Computed values

Calculations on a freestanding ZrO₂ membrane with (011) faces and 8 cation layers, derived from the polar oIII polymorph (Pca2_1) (polar c axis, bare surfaces, positive and negative faces defined by the polarization before relaxation) with one-shot HSE06 on r2SCAN+rVV10 orbitals and geometries (remark: not checked against measurements) yield a bulk energy of the parent phase with respect to monoclinic P21/c bulk of 62.4 meV per cation.